formula & symmetry & case & functional & remark & highest phonon wavenumber at q = 0 (without LO–TO splitting) [cm⁻¹] \\
\hline
Cd5 Hg3 S8 & R3m, #160 & - & PET-MAD-S 1.6 (machine-learned potential) & without LO-TO splitting & 294 \\
In1 N2 Sc1 & I4$_{1}$/amd, #141 & - & PET-MAD-S 1.6 (machine-learned potential) & without LO-TO splitting & 507 \\
In1 Ni1 Pt2 & P4/mmm, #123 & - & DFT-PBEsol & without LO-TO splitting & 205 \\
Ba1 Ca2 Mg1 O1 & P4/mmm, #123 & with the lattice vectors of BaSr$_{2}$MgO & DFT-PBEsol & without LO-TO splitting & 213 \\
TaNi2Si2 & I4/mmm & - & DFT-HSE06 & without LO-TO splitting & 564 \\
Ta2 Zr3 & Fmmm, #69 & - & MACE-MPA-0 (machine-learned potential) & without LO-TO splitting & 136 \\
N2O & Pnma & - & DFT (LDA) & without LO-TO splitting & 2294 \\
Ag1 Ba1 Br6 & R-3m, #166 & - & PET-MAD-S 1.6 (machine-learned potential) & without LO-TO splitting & 180 \\
Bi4 S7 Sn1 & P-3m1, #164 & -1.2% [11-20] uniaxial strain & r2SCAN+rVV10 & without LO-TO splitting & 269 \\
In1 S1 Si1 Te2 & C2, #5 & under 2 GPa pressure & PET-OMat-S+D3(BJ) (machine-learned potential) & without LO-TO splitting & 536 \\
F2 O6 Sc1 Se2 Y1 & Pm, #6 & - & SevenNet-0 (machine-learned potential) & without LO-TO splitting & 821 \\
Sb2S3 & R-3m & - & r2SCAN+D3(BJ) & without LO-TO splitting & 293 \\
Cd3 Hg1 S2 Se2 & R3m, #160 & - & DFT-r2SCAN & without LO-TO splitting & 280 \\
Br1 F2 K3 & Immm, #71 & +3% [100] uniaxial strain & SG4 & without LO-TO splitting & 214 \\
B2 Fe1 & Pmmn, #59 & - & DFT-PBEsol & without LO-TO splitting & 856 \\
Al3 Ru2 & I4/mmm, #139 & -1% [100] uniaxial strain & DFT-PBEsol & without LO-TO splitting & 407 \\